DFT results

1. regular C–C bond with 2 extra H near the interface of SiO₂ on both polar faces of 4H-SiC (model 4), distance from interface 1 1.1 Å, within 4H-SiC, (0001) Si-face in contact with SiO₂: DFT-r2SCAN (remark: one site in one model; one charge is only metastable; the same calculation in HSE06 missed its lab check) ε(+1/0) − E_VBM, 4H-SiC -0.45 eV, ε(0/-1) − E_VBM, 4H-SiC 3.94 eV